Computed values

* ZnRhRuV (F-43m): LDA DOS within ~0.4 eV of E<sub>F</sub> 0.510 states/eV per atom
* (10-10) InTi<sub>6</sub>Sb<sub>2</sub> surface (P-62m), 18.8 Å film: r²SCAN-L DOS within ~0.2 eV of E<sub>F</sub> 1.043 states/eV per atom